First-principles data

WC predicts that HfZrCu (#107) has a cell volume per atom of 18 Å^3/atom. BLYP predicts that HfPt2O6 (#162) has a cell volume per atom of 12 Å^3/atom. PET-OMat-S (machine-learned potential) predicts that Cd5ZnTe2S2Se2 (#8) has a cell volume per atom of 29 Å^3/atom. PET-OMat-S (machine-learned potential) predicts that MgIn2Se4 (#121) has a cell volume per atom of 30 Å^3/atom.